DFT results

Crystal & Case & Method & Remark & Result \\
\hline
N vacancy near the Si$_3$N$_4$/Al$_{0.25}$Ga$_{0.75}$N interface, polar faces of Al$_{0.25}$Ga$_{0.75}$N & 5.3 Å into the amorphous Si3N4 from interface 2, the N face, (000-1), of Al0.25Ga0.75N against Si3N4, at a site bonded to 3 Si & HISS & one site in one model; a metastable level in HSE06; includes a wider rearrangement of the stack; the same calculation in HSE06 missed its lab check & transition level above valence band of Al0.25Ga0.75N (+2/+1) 2.30 eV \\
an N dangling bond (backed by two Ga and one Al) near the interface of Al2O3 on Al0.25Ga0.75N(0001) & 1.3 Å into the Al0.25Ga0.75N from interface 2, the N face, (000-1), of Al0.25Ga0.75N against Al2O3 & HSE & one site in one model; this method failed its lab check on Si and SiC & transition level above valence band of Al0.25Ga0.75N (0/-1) 1.56 eV \\
N vacancy near the interface of pseudomorphic Al$_{0.25}$Ga$_{0.75}$N on GaN(0001) & 6.2 Å into the GaN from interface 2, the N face, (000-1), of GaN against Al0.25Ga0.75N, at a site bonded to 4 Ga & HSE & one site in one model; a metastable level; this method missed its lab check & transition level above valence band of Al0.25Ga0.75N (+2/+1) 0.56 eV; transition level below conduction band of Al0.25Ga0.75N (+2/+1) 3.15 eV \\
interstitial H near the SiO$_2$/Al$_{0.25}$Ga$_{0.75}$N interfaces on both polar faces & 4.8 Å into the Al0.25Ga0.75N from interface 2, the N face, (000-1), of Al0.25Ga0.75N against SiO2, bonded to 1 N at charge +1, bonded to 2 Al + 1 Ga at charge -1 & HISS & one site in one model; a metastable level in HSE06; the same calculation in HSE06 missed its lab check & transition level above valence band of Al0.25Ga0.75N (+1/0) 4.53 eV; transition level above valence band of Al0.25Ga0.75N (0/-1) 2.27 eV \\